{"formula": "amorphous HfO2 with 6.7 OH per 100 Å² of surface", "case": "reaction O-H* + HfCl4 → O-HfCl3* + HCl at a full inhibitor layer of 3-hexyne (bound by hexyne + H* → C6H11*; 2.5 per nm²), 1.19 nm² cell", "xc": "rev-vdW-DF2//r2SCAN+rVV10", "remark": "not checked against measurements; includes a rearrangement of the surface; one patch of a glass that a learned potential made", "transition-state energy (relative to the separated reactants) [eV]": -0.07, "activation barrier (from the adsorbed state) [eV]": 1.00, "shift of the transition-state energy by the inhibitor (inhibited less uninhibited surface, each at its best site) [eV]": 1.25, "reaction energy (from the separated reactants to the adsorbed products) [eV]": -0.22, "reaction energy (from the separated reactants to the separated products) [eV]": -0.10}